Computed values

| formula | symmetry | system | theory | result |
|---|---|---|---|---|
| Ga1 Ir2 Ti1 | P4/mmm, #123 | neutral Ti on the Ir site (Ti<sub>Ir</sub>), periodic cell with 32 atoms | DFT-PBEsol | density of states within about 0.4 eV of the Fermi level 0.527 states/eV per atom |
| Al4 Ni5 Sc1 | P4/mmm, #123 | - | rev-vdW-DF2 | density of states within about 0.4 eV of the Fermi level 0.496 states/eV per atom |
| MnFe2Ni | P4mm | - | MEAM (force field) | lowest optical phonon at the zone centre (negative if imaginary) 116.3 cm⁻¹ |
| Cd2Hg3Zn2Te7 | Cm | Cl substituting for Te (site 3 of 7), 1 in 21 | DFT (LDA) | calculated gap between filled and empty levels 0.000 eV |